First-principles data

We ran scalar-relativistic r2SCAN on a pair of neutral Kr and Sb atoms in vacuum (lowest-energy spin-unrestricted solution found) and found that its net number of unpaired electrons at 1.3 Å is 1, its net number of unpaired electrons at 1.4 Å is 1, its net number of unpaired electrons at 1.5 Å is 1, its net number of unpaired electrons at 1.6 Å is 1, its net number of unpaired electrons at 1.8 Å is 1 and its net number of unpaired electrons at 2 Å is 1. We ran transition-state theory on HSE06-D3(BJ)//r2SCAN+rVV10 on the reaction N-H* + SiMe3(NMe2) → N-SiMe3* + HNMe2 (SiMe3(NMe2) = (dimethylamino)trimethylsilane) on Si(100)-2×1 fully covered by H–Si–Si–NH2 dimers with the same orientation along the row (surface cell area 1.18 nm², p = 10 Pa) (remark: not checked against measurements) and found that its Arrhenius activation energy for product desorption into the gas phase at 250 °C is 0.33 eV and its lg(k_des/s⁻¹) for gaseous product desorption, T = 250 °C is 12.5.